GGA-PBEsol predicts that half-Heusler MgPdSb (r2SCAN lattice parameters and atomic positions) has a specific Sharvin conductance, (001) plane of 0.656 ×10¹⁵ S/m², a specific Sharvin conductance, (110) plane of 0.641 ×10¹⁵ S/m² and a specific Sharvin conductance, (111) plane of 0.672 ×10¹⁵ S/m².
r2SCAN-D4//ωB97X-D3(BJ) gives the gas-phase dissociative ionization e⁻ + MoCl4(PMe3) → MoCl3(PMe3)⁺ + Cl + 2 e⁻ (remark: not checked against measurements) a thermodynamic threshold energy at 0 K of 9.88 eV.